First-principles data

We ran HSE06 on Cu2InBSe4 (space group No. 40) (remark: doubtful: it includes the strain energy of another functional's geometry) and found that its energy relative to the I-4 ordering is 39.65 meV atom⁻¹.
When AgCuZnSnSe4 (space group No. 1) is calculated with HSE12 (remark: doubtful: it includes the strain energy of another functional's geometry), the energy relative to the I-4 ordering is -5.800 meV atom⁻¹.
When Ag2InAsS4 (space group No. 40) is calculated with r2SCAN (remark: doubtful: the cells may differ in a second way, such as a distortion that only some of them made, so their differences needn't come from the stated change), the energy relative to the I-4 ordering is -41.78 meV atom⁻¹.
When AgAlGeS4 (space group No. 1) is calculated with HSE06 (remark: doubtful: it includes the strain energy of another functional's geometry), the energy relative to the I-4 ordering is 102.7 meV atom⁻¹.
We ran HSE06 on Cd4SeSPo2 (space group Aem2) and found that its energy relative to the I-4 ordering is 1.177 meV atom⁻¹.
When Al4Si2SeS (space group No. 39) is calculated with PBE0 (remark: doubtful: it includes the strain energy of another functional's geometry), the energy relative to the I-4 ordering is 33.35 meV atom⁻¹.
We ran HSE06 on InGaAlTe4 (space group No. 81) (P-4 order with 67% unlike pairs) (remark: doubtful: it includes the strain energy of another functional's geometry) and found that its energy relative to the I-4 ordering is 8.061 meV atom⁻¹.
When MgAg2GeSe4 (space group No. 40) is calculated with sX-LDA (remark: doubtful: it includes the strain energy of another functional's geometry), the energy relative to the I-4 ordering is 16.57 meV atom⁻¹.